Computed values

Calculations on the (010) surface of CsPbAs (R3m) (15.3 Å film) with PBEsol yield a CBM depth below vacuum of 2.5 eV.

Calculations on a neutral Li interstitial defect (Li_{i}) in Mg2RuFeO6 (R3, no. 146) (40 atoms per supercell) with r²SCAN (remark: doubtful) yield a maximum change in position of a host atom of 0.285 Å.

Calculations on a (1 0 0) slab of Pd4AuSn (C2/m, no. 12) (8.4-Å-thick slab) with HSE06 yield a calculated electronic band gap of 0.0 eV.

With mBJ, we obtain for Pb on the Al site (PbAl) in AlB4N5 (I-4, no. 82) (1 out of 4) a cell spin magnetic moment of 1 Bohr magnetons and a largest on-site spin moment of 0.180 Bohr magnetons.

Calculations on Cd2HgSeTe2 (Cm, no. 8) with PBEsol yield an atomic volume of 32 A^3/atom.

Calculations on Ti3Mn4Cr (Im-3m, no. 229) with PBEsol yield an atomic volume of 12 A^3/atom.

With evGW0@r2SCAN, we obtain for Mg2AgGaS4 (Fmm2, no. 42) an onset of the high-absorption region (α ≥ 10/μm) of 4.671 eV, a R(589 nm) of 13.81 %, an optical constant n at 589 nm of 2.183, an optical extinction coefficient at a wavelength of 589 nm of 0.000, an optical constant n at 193 nm of 2.579 and an optical extinction coefficient at a wavelength of 193 nm of 0.851.

Calculations on a (1 1 0) slab of Nb2W6Mo3 (C2/m, no. 12) (4.4-Å-thick slab) with HSE06 (remark: doubtful: it includes the strain energy of another functional's geometry) yield a surface formation energy of 3.4 J/m².

Calculations on the (110) surface of MnFe3PtNi3 (P4mm) (7.3 Å film) with HSE06 (remark: doubtful: it includes the strain energy of another functional's geometry) yield a surface formation energy of 1.9 J/m².

Calculations on VSnPtSe6 (Cm) with rVV10 yield an atomic volume of 23 A^3/atom.

With WC, we obtain for the (11-20) surface of K2AgAuTe2 (P-6m2) (7.0 Å film) (remark: doubtful: it includes the strain energy of another functional's geometry) a surface formation energy of 0.4 J/m².

Calculations on the neutral S vacancy (VS) (site 1 of 4) in TiMo3S4Se4 (P3m1, no. 156) (36-atom supercell, referenced to the pure elements) with r2SCAN+D3(BJ) yield a defect formation enthalpy ΔHf of 3.6 eV.